{"formula": "HfPtSe4", "sg": "P2/m", "xc": "r²SCAN+D3(BJ)", "volume [Å³ per atom]": 23.4}
{"formula": "PtPdSi2", "sg": "No. 31", "case": "(100) in-plane biaxial strain of +2.4%, no out-of-plane cell relaxation", "xc": "PBE", "density of states N(E) averaged over approximately EF ± 0.2 eV [states/eV per atom]": 0.271, "energy relative to the unstrained structure [meV/atom]": 19.07, "average in-plane stress (σxx + σyy)/2 (tensile > 0) [GPa]": 7.510}
{"formula": "Ba2DyCoO5", "sg": "No. 4", "xc": "PBE+U", "formation enthalpy [eV/atom]": -2.87}
{"formula": "NiAg", "sg": "No. 194", "xc": "PBE", "remark": "doubtful", "density of states N(E) averaged over approximately EF ± 0.2 eV [states/eV per atom]": 0.999, "spin polarization ratio near the Fermi energy [%]": -53.87}
{"formula": "cobalt antimony sulfide (CoSbS)", "sg": "No. 198", "case": "under uniaxial strain of -1.5% in the [001] direction, other dimensions fixed", "xc": "PBE", "average nearest-neighbor distance ⟨dNN⟩ [Å]": 2.370, "smallest first-neighbour distance of antimony [Å]": 2.505, "distance from antimony to the furthest atom in its first coordination sphere [Å]": 2.534}
{"formula": "Na3As-type sodium antimonide", "case": "uniaxially strained by +3% along [1-100]", "xc": "PBEsol", "remark": "without LO-TO splitting", "top zone-centre optical mode [1/cm]": 203}
{"formula": "TaMoCSi", "sg": "No. 160", "case": "(0001) plane strained biaxially by +1.6%", "xc": "r2SCAN", "density of states N(E) averaged over approximately EF ± 0.2 eV [states/eV per atom]": 0.763, "average vF [10⁵ m/s]": 3.814, "energy relative to the unstrained structure [meV/atom]": 3.566, "average in-plane stress (σxx + σyy)/2 (tensile > 0) [GPa]": 2.678}
{"formula": "MnNbI6", "sg": "No. 162", "xc": "rev-vdW-DF2", "net magnetic moment μ [μB/atom]": 0.50}
{"formula": "TiPtTe4", "sg": "No. 10", "xc": "PBE+D3(BJ)", "density of states N(E) averaged over approximately EF ± 0.2 eV [states/eV per atom]": 0.590, "spin polarization ratio near the Fermi energy [%]": 19.73, "highest spin magnetic moment among all atomic sites [μB]": 0.190}
{"formula": "LiCuIn2Te4", "sg": "No. 82", "case": "(001) in-plane biaxial strain of +3%, no out-of-plane cell relaxation", "xc": "optB88-vdW", "orientationally averaged effective hole mass (harmonic average) [m_0]": 0.198}
{"formula": "α-berlinite (aluminum phosphate)", "case": "at 20 GPa", "xc": "PBE", "theoretical band gap [eV]": 6.28, "experiment": "AlPO4 (phase not stated) at ambient pressure: optical gap 8.1 eV"}
{"formula": "InGaAl2O6", "sg": "No. 146", "case": "under uniaxial strain of +2% in the [0001] direction, other dimensions fixed", "xc": "r²SCAN+D3(BJ)", "theoretical band gap [eV]": 3.93}